First-principles data

Formula, Space group, System, Functional, Remark, Result
"Ge-substituted Pbca Hf₀.₅Zr₀.₅O₂ (antipolar orthorhombic), Ge/(all cations) = 6.25%", -, "in-plane lattice fixed to the polar phase's (001) plane at 0% biaxial strain, most stable orientation of this phase, one Hf₁₅Zr₁₅Ge₂O₆₄ special quasirandom structure", HSE06 on r2SCAN+rVV10 geometries, not checked against measurements, calculated band gap (counting any defect levels) 5.08 eV
anti-aligned PtS₂ bilayer in the AbC AcB registry, -, "at 2 GPa vertical pressure, sites listed from the bottom up, capitals for anions", HSE06 on r2SCAN+rVV10 geometries, not checked against measurements, calculated band gap 1.76 eV
rutile TiO2, -, "(100) film strained 25% of the way to the lattice of IrO2, space group P42/mnm", DD-PBE0 on r2SCAN+rVV10 geometries, not checked against measurements; its symmetry isn't settled, calculated band gap 2.95 eV
tetragonal polymorph of ZrO₂ (P42/nmc), -, "in-plane cell vectors of the polar phase's (011) plane scaled by 0% biaxial strain, own orientation of lowest energy", HSE06 on r2SCAN+rVV10 geometries, not checked against measurements, calculated band gap 5.75 eV
Ba₃Ti₂O₇, "Fmm2, orthorhombic", -, r2SCAN+rVV10, this method missed its lab check, calculated band gap 2.65 eV
wurtzite GaN doped with 25% Dy on the cation sites, -, "stress-free, Ga₃₆Dy₁₂N₄₈ SQS supercell, one configuration", hybrid DFT (HSE06), this method missed its lab check; 4f levels left out, calculated band gap (counting any defect levels) 3.00 eV
wurtzite AlN with Ca on 25% of the cation sites and Si on 25% of the cation sites, -, "stress-free, one quasi-random Al24Ca12Si12N48 cell", DFT-PBEsol, the same calculation in HSE06 missed its lab check, calculated band gap (counting any defect levels) 2.09 eV
B3-type Al₀.₇₅Sc₀.₂₅N with Lu at 8.33% cation-site occupancy, -, "stress-free, Al₃₂Sc₁₂Lu₄N₄₈ SQS supercell, one configuration", DFT (r2SCAN), the same calculation in HSE06 missed its lab check, calculated band gap (counting any defect levels) 3.18 eV
"polar orthorhombic ZrO₂ whose cation sites are 6.25% Ga and 6.25% Sc, with 3.12% of the O sites vacant to compensate", -, "zero stress, single Zr₂₈Ga₂Sc₂O₆₂ SQS, lowest-energy unconstrained switching path found, 32 f.u. reversed", HSE06 on r2SCAN+rVV10 geometries, the polar phase is strongly distorted, calculated band gap (at the transition state) 4.51 eV
"P21/c-phase Hf₀.₅Zr₀.₅O₂ doped with yttrium (6.25% of cations), with oxygen vacancies on 1.56% of oxygen sites for charge compensation and on another 3.12% without compensation", -, "stress-free, Hf₁₅Zr₁₅Y₂O₆₁ SQS supercell, one configuration", DFT-PBEsol, not checked against measurements; an electronic state is unsure, calculated band gap (counting any defect levels) 0.60 eV
DyAlO₃ perovskite, -, -, DD-PBE0 on r2SCAN+rVV10 geometries, 4f levels left out, calculated band gap 8.09 eV
wurtzite GaN with Li on 4.17% of the cation sites and Si on 8.33% of the cation sites, -, "stress-free, one quasi-random Ga42Si4Li2N48 cell", hybrid DFT (HSE06), this method missed its lab check, calculated band gap (counting any defect levels) 2.85 eV